Simulation summary

Calculations on monoclinic PuCa2LiO6 in P2_1/c, No. 14 with r2SCAN+U yield a net spin moment of 0.10 μB/atom. Calculations on Na3Ce3PaS8 in R-3m with r2SCAN+rVV10 yield a net spin moment of 0.27 μB/atom. With r2SCAN+rVV10, we obtain for triclinic C14H22Cl4N2NiO10 in P-1, No. 2 a net spin moment of 0.04 μB/atom. Calculations on cubic Mn3NaK4Br12 in Im-3m, No. 229 with r2SCAN+U+rVV10 yield a net spin moment of 0.70 μB/atom. Calculations on Sr2LaCu4O8 in Cmmm with DFT (r2SCAN) yield a net spin moment of 0.00 μB/atom. With r2SCAN+U, we obtain for monoclinic CoCaO3 in P2_1/m, No. 11 a net spin moment of 0.00 μB/atom. Calculations on Ti6CuBi2 in P-62m with DFT (r2SCAN) yield a net spin moment of 0.00 μB/atom. With DFT (r2SCAN), we obtain for monoclinic PuYK2O4 in P2/m, No. 10 a net spin moment of 0.00 μB/atom. Calculations on monoclinic NiCuPbF6 in C2/c, No. 15 with r2SCAN+U yield a net spin moment of 0.00 μB/atom. With r2SCAN+U, we obtain for trigonal FeBi2Ba3O9 in P-3m1, No. 164 a net spin moment of 0.00 μB/atom. With r2SCAN+rVV10, we obtain for rhombohedral Pu3ScNa4Se8 in R-3m, No. 166 a net spin moment of 0.94 μB/atom. Calculations on orthorhombic ordered YIn0.75Ga0.25 in Pmm2, No. 25 with DFT (r2SCAN) yield a net spin moment of 0.11 μB/atom. Calculations on tetragonal PuLaLi2F8 in I-4, No. 82 with DFT (r2SCAN) yield a net spin moment of 0.42 μB/atom. Calculations on SrLaIr4 in F-43m with DFT (r2SCAN) yield a net spin moment of 0.04 μB/atom. With DFT (r2SCAN), we obtain for cubic IrNi4Ti in F-43m, No. 216 a net spin moment of 0.27 μB/atom. Calculations on orthorhombic Al7Mg3Si4O22 in Amm2, No. 38 with DFT (r2SCAN) yield a net spin moment of 0.03 μB/atom. With DFT (r2SCAN), we obtain for hexagonal Au5Mn in P-62m, No. 189 a net spin moment of 0.00 μB/atom. Calculations on tetragonal Ni2NbZrGe4 in P4mm, No. 99 with DFT (r2SCAN) yield a net spin moment of 0.17 μB/atom. With DFT (r2SCAN), we obtain for La2RuPt3As4 in P-4m2 a net spin moment of 0.00 μB/atom. With DFT (r2SCAN), we obtain for Rh2Pt3Sn in Fddd a net spin moment of 0.29 μB/atom. Calculations on monoclinic PtNiCa2O6 in C2/m, No. 12 with r2SCAN+U yield a net spin moment of 0.00 μB/atom. With r2SCAN+rVV10, we obtain for rhombohedral UCe3Rb4S8 in R-3m, No. 166 a net spin moment of 0.38 μB/atom. With DFT (r2SCAN), we obtain for tetragonal OsVTa6 in I4/mmm, No. 139 a net spin moment of 0.14 μB/atom. Calculations on rhombohedral IrRb4O6 in R-3c, No. 167 with DFT (r2SCAN) yield a net spin moment of 0.09 μB/atom.